## InSbSTe2 [R3m]
PET-OMat-S (machine-learned potential) results
mean atomic volume: 30 A^3/atom